Computed values

The reaction Ru(tmm)(CO)3 → Ru(tmm)(CO)2* + CO* (Ru(tmm)(CO)3 = tricarbonyl(trimethylenemethane)ruthenium) at a full inhibitor layer of isopropanol (bound by iPrOH → C3H7O* + ½ H2; 5.0 per nm²) on clean TiN(100) surface (10 Pa gas pressure, 1.78 nm² cell) was studied in transition-state theory on rev-vdW-DF2//r2SCAN+rVV10 (remark: not checked against measurements; with estimated vibrations), where its log10 of the reverse rate constant in s⁻¹ (250 °C) equals -0.2.
Within transition-state theory on optB88-vdW//r2SCAN+rVV10, the reaction C5H14NSi* → CH2* + C4H12NSi* at a full inhibitor layer of (dimethylamino)trimethylsilane (bound by SiMe3(NMe2) → SiC5H14N* + ½ H2; 2.0 per nm²) on W(110) (clean surface) (cell footprint 1.48 nm²) (remark: r2SCAN+rVV10 missed its lab check on layers' densities and losses; the products may lie far above their lowest places; with estimated vibrations) is found to have a log10 of the reverse rate constant in s⁻¹ (250 °C) of 9.7.
The reaction Hf(NEtMe)4 → HfC12H32N4(H)* (in which the surface's O-H bond parts, with what it took from the surface in brackets; Hf(NEtMe)4 = tetrakis(ethylmethylamido)hafnium) at a full inhibitor layer of trimethoxy(propyl)silane (bound by Si(nPr)(OMe)3 + H* → SiC5H13O2* + CH4O; 2.5 per nm²), less one molecule per cell, on non-crystalline HfO₂ with 6.7 surface OH groups per square nanometer (10 Pa gas pressure, 1.19 nm² cell) was studied in transition-state theory on r2SCAN+rVV10 (remark: not checked against measurements; one patch of a glass that a learned potential made; with estimated vibrations), where its log10 of the reverse rate constant in s⁻¹ (250 °C) equals 11.9.
The reaction TiBr4 → TiBr4* (between the inhibitors) at a full inhibitor layer of (dimethylamino)trimethylsilane (bound by SiMe3(NMe2) → SiC5H14N* + ½ H2; 1.9 per nm²) on Ru(0001) (clean surface) (10 Pa gas pressure, 1.57 nm² cell) was studied in transition-state theory on rev-vdW-DF2//r2SCAN+rVV10 (remark: not checked against measurements; from a constrained structure, not a true saddle; other bonds change too; the inhibitors move aside, over an unknown barrier; the top may be a constrained point on the way into the layer; with estimated vibrations), where its log10 of the reverse rate constant in s⁻¹ (400 °C) equals 0.7.
Within transition-state theory on optB88-vdW//r2SCAN+rVV10, the reaction CoCp(CO)2 → C7H4CoO2* + H* (by C-H scission; CoCp(CO)2 = dicarbonyl(cyclopentadienyl)cobalt) on Cu(111) (clean surface) (10 Pa gas pressure, 0.88 nm² cell) (remark: r2SCAN+rVV10 missed its lab check on sticking probabilities) is found to have a log10 of the reverse rate constant in s⁻¹ (250 °C) of 4.5 and a log10 of the reaction probability per collision (250 °C) of -8.0.